vdW-DF2 predicts that the neutral point defect Mo_{Pt} in AlMo5PtTi in No. 25 (32 atoms per supercell) has a density of electronic states g(E) within roughly 0.4 eV on either side of the Fermi level of 0.928 states/eV per atom.
r2SCAN+SOC gives the (010) surface of Sc3TaNb2C6 in C2/m (9.5 Å film) a density of electronic states g(E) within roughly 0.2 eV on either side of the Fermi level of 0.182 states/eV per atom.